Calculated properties

1. GePbCSn in P3m1, #156: MACE-MPA-0 (machine-learned potential) (remark: without LO-TO splitting) highest phonon wavenumber at q = 0 (without LO–TO splitting) 523 cm-1